Computed values

C₂H₁₀Li₂N₂O₈S₂ (C2/c) by r2SCAN+rVV10 shifted to the HSE06 gap → refractive index at long wavelengths 1.57, electronic permittivity 2.46, refractive index at 589 nm 1.58, birefringence at long wavelengths 0.008, birefringence at 589 nm 0.008, Abbe number 88
Y3PtAu2 (P4/mmm) by r2SCAN → volume 22.4 Å³/atom
K₅NbC₈N₈ (I4̄) by r2SCAN → mean Bader charge (K) 0.88 e, mean Bader charge (Nb) 2.01 e, mean Bader charge (C) 0.71 e, mean Bader charge (N) -1.51 e
IrSb (P63/mmc) by r2SCAN → states at the Fermi level 0.45 per eV per atom
C₆H₅ClIN (P2₁2₁2₁) by HSE06 → calculated least direct gap 4.03 eV, calculated band gap with spin-orbit coupling 4.00 eV, calculated least direct gap with spin-orbit coupling 4.02 eV
Ga₄AgBa₂Ge₃ (P4̄m2) by r2SCAN → plasma frequency 3.63 eV, rms Fermi velocity 5.43 ×10⁵ m/s, resistivity times mean free path 24.1 ×10⁻¹⁶ Ω m², lowest plasma frequency 1.47 eV, highest plasma frequency 4.32 eV, resistivity times mean free path along best axis 17.7 ×10⁻¹⁶ Ω m²
palladium sulfate (PdSO₄) (Cc) by r2SCAN+rVV10 → electron mass within layers 0.89 m_e, electron density of states mass 4.0 m_e, effective density of conduction states at 300 K 2e+20 per cm³, distance to the next conduction band 0.00 eV, hole mass 12 m_e, hole mass within layers 8.7 m_e
CeBaTl₂Se₄ (P2/m) by r2SCAN + spin-orbit coupling → valence spin splitting 0.00 meV, valence spin splitting coefficient α 0.00 eV Å, conduction spin splitting 0.00 meV, conduction spin splitting coefficient α 0.00 eV Å
Sr2DyCu2GaO7 (Ima2) by r2SCAN+U → net moment without 4f moments 0.00 μB per formula unit
V₂Zn₃Si₄O₁₄ (C2/c) by r2SCAN+U → nearest neighbours (Si–O) 1.61 Å, nearest neighbours (V–O) 1.90 Å, nearest neighbours (Zn–O) 1.91 Å
Zn₂AgSc₃ (P4/mmm) by r2SCAN → interband ε2 (3 eV) 9.3, interband ε2 (5 eV) 7.2
Sr2FeRuO6 (Fm-3m) by r2SCAN+U → mean electron mass 2.20 m_e
Rh₃S₈ (R3̄) by r2SCAN → energy of formation -0.49 eV/atom
MnMg₂BaTe₄ (Cmcm) by r2SCAN+rVV10 → net moment 0.00 μB/atom
C₃₂H₂₀Cl₄Cu₂N₂O₈ (C2/m) by r2SCAN+rVV10 → field gradient Vzz (N) -8.79 ×10²¹ V/m², field gradient's asymmetry (N) 0.44, quadrupole coupling size (N) 4.35 MHz, highest NQR line (N) 3.74 MHz, field gradient Vzz (Cu) -17.9 ×10²¹ V/m², field gradient's asymmetry (Cu) 0.08
SrCuVSe3 (P21/m) by HSE06 → calculated least direct gap 1.11 eV